DFT results

When YFeB in P4/nmm, no. 129 is calculated with DFT-r2SCAN (remark: the magnetic order is undecided), the largest atomic moment is 1.77 μB, the magnetisation is 0.40 T, the size of the spin polarisation at Fermi level is 34 % and the lead of parallel spins over the best other order is 0.0 meV per magnetic atom.
When Sr2MgAlN3 in P-1, no. 2 is calculated with DFT-r2SCAN, the density is 4.11 g/cm³, the energy above competing phases is 35 meV/atom and the cohesive energy is 4.38 eV/atom.
When MgFeInO4 in R3m, no. 160 is calculated with r2SCAN+U, the net magnetic moment is 0.00 μB per atom.
When Co2MnO5(OH) in Pnma is calculated with DFT-HSE06, the computed band gap is 1.26 eV.
We ran DFT-r2SCAN on CuScZrS4 in Imma and found that its formation energy is -1.65 eV per atom.
We ran DFT-r2SCAN on the (10-14) HfCo3 surface in R-3m, no. 166 and found that its surface energy is 2.48 J/m².
When Ba2OsC2 in P4122, no. 91 is calculated with DFT-r2SCAN, the volume is 24.4 Å³ per atom.
When Cd4AlPTe4 in Cm, no. 8 is calculated with r2SCAN+rVV10, the formation energy is -0.48 eV per atom.
We ran DFT-r2SCAN on Ce2CoSe4 in Pc, no. 7 and found that its formation energy is -1.64 eV per atom.
We ran DFT-r2SCAN on copper molybdate in Cmcm, no. 63 and found that its computed band gap is 1.11 eV.
When FeRuO4 in P21/c is calculated with DFT-r2SCAN, the lead of the best altermagnetic order over the best other is -2.8 meV per magnetic atom.
When Y2SnBi in Cmcm, no. 63 is calculated with DFT-r2SCAN, the formation energy is -0.97 eV per atom.